| compound | system | method | remark | result |
|---|---|---|---|---|
| CH3NH2* → CH3NH* + H* on Cu(111) | - | non-spin-polarized r2SCAN+rVV10//rev-vdW-DF2 in VASP | the same calculation in rev-vdW-DF2 missed its lab check; these minima needn't be the lowest | forward barrier from the local minimum just before the transition state 1.581 eV; reverse barrier from the local minimum just after the transition state 0.909 eV |
| C2H2 on the bare NiAl(110) surface | not dissociated, surface concentration 1.08E14 cm-2 | r2SCAN+rVV10 | this method missed its lab check | adsorption energy (negative if bound) -2.40 eV |
| vacuum-separated ZrO2 (111) slab containing 5 cation planes and constructed from the nonpolar orthorhombic structure (space group Pbcn) | orientation given for a 5.0 × 5.6 × 5.2 Å bulk cell, each surface carrying 2 adsorbed H2O per 48 Å² | PBEsol on r2SCAN+rVV10 geometries | the same calculation in r2SCAN+rVV10 missed its lab check; the Pbcn crystal isn't quite a minimum; it may have no barrier to the lower form; only metastable | surface energy (mean of both faces, relative to the crystal and free H2O at 0 K) 0.16 J/m2; energy change from the bare film (per H2O taken up, negative if favorable) -1.631 eV |
| MoO2Cl2(ads) → MoO2Cl(ads) + Cl(ads) on Mo(110) at a B precoverage of 23.2 nm⁻² | periodic surface cell of 1.12 square nanometres | optB88-vdW//rev-vdW-DF2 | the same calculation in rev-vdW-DF2 missed its lab check on clean surfaces' barriers | activation barrier from the adsorbed reactant 0.52 eV; energy of the transition state relative to the gas-phase reactant -1.39 eV; energy of the transition state less that on the clean surface, both relative to the gas 3.08 eV |
| amorphous MoO3 with 4.1 OH per nm² (a model of molybdenum's native oxide) | reaction [C2H3O2]* + Hf(NMe2)4 → NMe2* + [C2H3O2]Hf(NMe2)3* (Hf(NMe2)4 = tetrakis(dimethylamido)hafnium) at a full inhibitor layer of acetic acid (bound by AcOH + OH* → C2H3O2* + H2O; 4.1 per nm²), 1.46 nm² cell | HSE06-D3(BJ)//r2SCAN+rVV10 | not checked against measurements; a lower path may exist; a structure isn't fully relaxed; from a constrained structure, not a true saddle; one patch of a glass that a learned potential made; the reference layer relaxed to a lower form | transition-state energy (relative to the separated reactants) -0.75 eV |
| O(ads) on the Ir (111) facet | oxygen coverage of 1.7 nm⁻², most stable position | rev-vdW-DF2 | - | vibrational frequency of O in the fixed host (lowest of three modes) 342 cm⁻¹; vibrational frequency of O in the fixed host (middle of three modes) 350 cm⁻¹; vibrational frequency of O in the fixed host (highest of three modes) 486 cm⁻¹ |
| amorphous InGaZnO4 | O atom (bonded to 1 In, 1 Ga and 2 Zn; to 2 In and 1 Zn without the defect; 3.45 Å from the defect) at interstitial H (charge -1; as a hydroxyl; nearest metals Zn at 2.1 Å, Ga at 2.4 Å, In at 2.5 Å, Zn at 2.6 Å and Zn at 2.7 Å) | LAK on r2SCAN geometries | such values missed their lab check; a learned potential made the glass; metals trap two of the electrons, and in HSE06 such forms are almost never as stable as charge +1; includes a lasting rearrangement of the glass | quadrupole coupling C_Q of ¹⁷O -1.21 MHz |
| α-cristobalite SiO2(101) surface with 4.9 single silanol groups per nm² | band of the C-H stretch of CH bonded to two C and Hf (8 modes per cell) at the reacting site after the step O-H* + Hf(MeCp)2Me(OMe) → O-Hf(MeCp)2(OMe)* + CH4, slab model with a cell area of 1.6 nm² | rev-vdW-DF2 | the product may have lower forms | mean length of the stretching bonds 1.089 Å |